First-principles data

| formula | space group | case | functional | remark | result |
|---|---|---|---|---|---|
| ZnO (zinc oxide) | - | O vacancy neighboring a Li-on-Zn substitution (V_{O}–Li_{Zn}), charge state -1 | r²SCAN | such values missed their lab check, which had only other elements | Zn 2p core-electron binding energy shift ΔCEBE referenced to defect-free bulk (initial-state model, mean of 3 atoms at a distance of 2.3 Å from the defect centre) 0.50 eV; Zn 2p initial-state CLS (binding-energy scale, perfect-crystal reference) of one atom at a distance of 3.3 Å from the defect centre -0.45 eV; Zn 2p core-electron binding energy shift ΔCEBE referenced to defect-free bulk (initial-state model, mean of 2 atoms at a distance of 3.7 Å from the defect centre) -0.44 eV; Zn 2p core-electron binding energy shift ΔCEBE referenced to defect-free bulk (initial-state model, mean of 2 atoms at a distance of 4.0 Å from the defect centre) -0.42 eV |
| InGaZnO₄ (IGZO) | P2/m | F in an interstitial position neighboring an Al-on-Ga substitution (Fᵢ–Al_{Ga}), row-ordered Ga/Zn, charge state -1 | r²SCAN | such values missed their lab check, which had only other elements | Zn 2p core-electron binding energy shift ΔCEBE referenced to defect-free bulk (initial-state model, mean of 2 atoms at a distance of 2.5 Å from the defect centre) -0.58 eV; In 3d initial-state CLS (binding-energy scale, perfect-crystal reference) of one atom at a distance of 3.2 Å from the defect centre -0.18 eV; Zn 2p core-electron binding energy shift ΔCEBE referenced to defect-free bulk (initial-state model, mean of 2 atoms at a distance of 3.2 Å from the defect centre) -0.46 eV; Ga 2p initial-state CLS (binding-energy scale, perfect-crystal reference) of one atom at a distance of 3.9 Å from the defect centre -0.27 eV |